Computed values

At the DFT-HSE06 level, Hg2Mn3MgTe6 (C2) (constrained to the MgCd3Hg2Te6 lattice) shows a magnetic moment of 1.25 μB per atom.
According to PBEsol+SOC, CsSmSe2 (R-3m) has a magnetic moment of 1.24 μB per atom.
According to HSEsol, iron telluride (FeTe) (P6_3/mmc) has a magnetic moment of 1.54 μB per atom.
At the TM level, anti-ThCr2Si2-type BiGd2O2 shows a magnetic moment of 2.79 μB per atom.
According to DFT-r2SCAN, WCo5 (Amm2) (on the lattice of WIr5) has a magnetic moment of 1.49 μB per atom.
According to DFT-r2SCAN, CoPt4 (I4/mmm) (spins alternating (110) planes) has a magnetic moment of 0.00 μB per atom.
At the DFT-PBEsol level, Pt2Pu2Ge (P4/mbm) (remark: not the ground state) shows a magnetic moment of 2.02 μB per atom.
According to DFT-PBEsol, Mn3B4 (Immm) (P = 4 GPa) has a magnetic moment of 0.63 μB per atom.
At the LDA+SOC level, LiNi5P (P4/mmm) (+4.5% uniaxial strain parallel to [110]) shows a magnetic moment of 0.00 μB per atom.
At the PBEsol+SOC level, gamma′-Co3Ti (uniaxial strain ∥ [111]: +1.5%, transverse dimensions constant) shows a magnetic moment of 0.65 μB per atom.
At the DFT-PBEsol level, Tb3TlRb2S6 (C2/m) shows a magnetic moment of 1.50 μB per atom.
At the MS1 level, MnCd3S3Se (Amm2) (under biaxial strain of +2% in the (001) plane) shows a magnetic moment of 0.62 μB per atom.
At the OFR2 level, CaRhO3 (Cmcm) shows a magnetic moment of 0.20 μB per atom.
According to DFT-PBEsol, Co2Ir2CuRu2 (Pm) has a magnetic moment of 0.46 μB per atom.
At the DFT-r2SCAN level, Cr4SnS8 (F-43m) (spins parallel) shows a magnetic moment of 0.92 μB per atom.
According to DFT-r2SCAN, Co3ZrSc2 (P4/mmm) (remark: doubtful) has a magnetic moment of 0.24 μB per atom.
According to DFT-r2SCAN, SmLiS2 (R-3m) has a magnetic moment of 1.25 μB per atom.
At the rev-vdW-DF2+SOC level, Cu2Sb-type manganese aluminum germanide (P4/nmm) (+0.5% uniaxial strain parallel to [100]) shows a magnetic moment of 0.58 μB per atom. Measurements on unstrained MnAlGe (Cu2Sb type, P4/nmm) find a saturation moment per atom of 0.567 μB (spontaneous moment).
According to DFT-PBEsol, Al7CoTa2Ti2 (Imm2) (under biaxial strain of -1% in the (001) plane) has a magnetic moment of 0.04 μB per atom.
At the DFT-r2SCAN level, B2 FeCo (+1.6% uniaxial strain parallel to [001]) shows a magnetic moment of 2.41 μB per atom. In the lab, unstrained FeCo (ordered CsCl type, Pm-3m) shows a saturation moment per atom of 2.5 μB (298 K, atomically ordered, approximate value).
At the DFT-PBEsol level, NiRb3O2 (P4_2/mnm) (ferromagnetic) shows a magnetic moment of 0.17 μB per atom.
According to DFT-PBEsol, CuIrCoTi (P4_222) (constrained to the TiCoIrAl lattice) has a magnetic moment of 0.14 μB per atom.
At the DFT (LDA) level, VNiLa2O6 (R-3) shows a magnetic moment of 0.10 μB per atom.
At the DFT-PBEsol level, CuGeF6 (P-3) (remark: doubtful) shows a magnetic moment of 0.04 μB per atom.